Computed values

## MoRu₂, film, in (0001) orientation,, ≈13 Å thick, Ru → Ni substitution at the outermost Ru sites
GGA-PBEsol results
density of states within about 0.2 eV of the Fermi level: 0.895 states/eV per atom

## Ga2AsSb (space group P21), (001) surface, 10.9 Å film
HISS+SOC results
density of states within about 0.2 eV of the Fermi level: 0.283 states/eV per atom

## GeTi₂ (space group I4/mmm, #139), (0 0 1) face, t_film = 14.3 Å
HISS results
density of states within about 0.2 eV of the Fermi level: 0.775 states/eV per atom

## Al₈Ir₂Rh, film, in (001) orientation,, ~11 Å thick, indexed on the ordered crystal's axes, outermost Al replaced by Pt
GGA-PBEsol results
density of states within about 0.2 eV of the Fermi level: 0.528 states/eV per atom

## Cu₂FePt (space group P4mm, #99), (1 1 0) face, t_film = 9.5 Å
DFT-LDA results
density of states within about 0.2 eV of the Fermi level: 0.686 states/eV per atom
spin polarisation near the Fermi level: -43.26 %
largest spin moment on one atom: 2.848 μB

## CoGeNb (space group Pnma, #62), (0 0 1) face, t_film = 10.6 Å
r²SCAN results
density of states within about 0.2 eV of the Fermi level: 0.844 states/eV per atom

## ScSi (space group Pnma, #62), (0 0 1) face, t_film = 5.3 Å
r²SCAN results
density of states within about 0.2 eV of the Fermi level: 1.090 states/eV per atom

## MnSbTe (space group P3m1, #156), two-dimensional (2D) nanosheet, number of layers: 3
r2SCAN+rVV10 results
density of states within about 0.2 eV of the Fermi level: 0.463 states/eV per atom
spin polarisation near the Fermi level: -0.87 %
largest spin moment on one atom: 3.445 μB

## Au₂InSb (space group P4/mmm, #123), (1 1 0) face, t_film = 5.6 Å
r²SCAN results
remark: doubtful
density of states within about 0.2 eV of the Fermi level: 0.421 states/eV per atom

## GaMg₄Sn (space group P4/mmm, #123)
HSE results
density of states within about 0.2 eV of the Fermi level: 0.316 states/eV per atom

## Ti2Al3, (100) film, about 8 Å thick ({110} on the underlying cubic axes)
DFT-LDA results
density of states within about 0.2 eV of the Fermi level: 0.831 states/eV per atom

## CrZn4 (space group I4/m), (110) surface, 8.4 Å film
GGA-PBEsol results
density of states within about 0.2 eV of the Fermi level: 0.384 states/eV per atom
largest spin moment on one atom: 3.159 μB

## GePdY₂ (space group P2₁/m, #11), (1 1 0) face, t_film = 10.0 Å
optB88-vdW results
density of states within about 0.2 eV of the Fermi level: 0.860 states/eV per atom

## VAu3 (space group P4/nmm)
r2SCAN+SOC results
density of states within about 0.2 eV of the Fermi level: 0.671 states/eV per atom

## BaRuZnP, (100) film, about 8 Å thick (on the ordered crystal's own axes), with Os for the outermost Ru
r²SCAN results
density of states within about 0.2 eV of the Fermi level: 0.501 states/eV per atom

## CoNi₂Pt (space group P4mm, #99), (1 1 0) face, t_film = 3.7 Å
r²SCAN results
density of states within about 0.2 eV of the Fermi level: 1.136 states/eV per atom
spin polarisation near the Fermi level: -67.87 %
largest spin moment on one atom: 2.148 μB

## Ir₆Nb₇ (space group R3̄m, #166), (101̄1) face, t_film = 8.9 Å
v2-sregTM results
density of states within about 0.2 eV of the Fermi level: 1.032 states/eV per atom

## BaIrNiZn (space group R3m, #160), (112̄0) face, t_film = 6.4 Å
r2SCAN+rVV10 results
remark: doubtful: the cells may differ in a second way, such as a distortion that only some of them made, so their differences needn't come from the stated change
density of states within about 0.2 eV of the Fermi level: 0.644 states/eV per atom

## CaCuSn (space group P4/nmm, #129), (1 0 0) face, t_film = 11.1 Å
r²SCAN results
density of states within about 0.2 eV of the Fermi level: 0.344 states/eV per atom

## Mg₄RhSc₅ (space group P4/mmm, #123)
HSE results
remark: doubtful
density of states within about 0.2 eV of the Fermi level: 0.506 states/eV per atom

## Rh₃Ti₂, film, in (001) orientation,, ≈8 Å thick, Rh → Ir substitution at the outermost Rh sites
GGA-PBEsol results
density of states within about 0.2 eV of the Fermi level: 0.955 states/eV per atom

## LuWO4 (space group P2/c), (010) surface, 5.5 Å film
r²SCAN results
density of states within about 0.2 eV of the Fermi level: 0.817 states/eV per atom

## AsPdRh, film, in (101̄0) orientation,, ~11 Å thick, indexed on the ordered crystal's axes, outermost Pd replaced by Ni
HSE results
density of states within about 0.2 eV of the Fermi level: 0.196 states/eV per atom

## Mg₂RhSr (space group R3m, #160), (112̄0) face, t_film = 9.2 Å
HISS results
density of states within about 0.2 eV of the Fermi level: 0.462 states/eV per atom

## MoTa₃W₃ (space group R3m, #160), (112̄0) face, t_film = 9.0 Å
GGA-PBEsol results
density of states within about 0.2 eV of the Fermi level: 0.817 states/eV per atom

## Mo₃Nb₂Ta (space group Amm2, #38)
r2SCAN+SOC results
density of states within about 0.2 eV of the Fermi level: 0.647 states/eV per atom

## Zr4WZn3 (space group P4/mmm), (110) surface, 11.8 Å film
r²SCAN results
density of states within about 0.2 eV of the Fermi level: 0.809 states/eV per atom

## Zr2NbAg, (110) film, about 7 Å thick, with Au for the outermost Ag
rMS-RPBEl results
density of states within about 0.2 eV of the Fermi level: 1.368 states/eV per atom

## Ir8Pt (space group I4/mmm), (100) surface, 4.1 Å film
HSE results
density of states within about 0.2 eV of the Fermi level: 0.881 states/eV per atom

## Ag₂BaIn₄Pd (space group R3̄m, #166), (101̄0) face, t_film = 6.7 Å
BLYP results
density of states within about 0.2 eV of the Fermi level: 0.436 states/eV per atom

## Ag₂CuIn₄ (space group C2/m, #12), (0 0 1) face, t_film = 10.8 Å
HSE12s results
remark: doubtful
density of states within about 0.2 eV of the Fermi level: 0.365 states/eV per atom

## La₂PdPt (space group R3̄m, #166), (112̄0) face, t_film = 6.3 Å
GGA-PBEsol results
density of states within about 0.2 eV of the Fermi level: 0.684 states/eV per atom